compound & symmetry & theory & net magnetic moment [μB per atom] \\
\hline
KTe3 & Pmmn & r2SCAN+rVV10 & 0.00 \\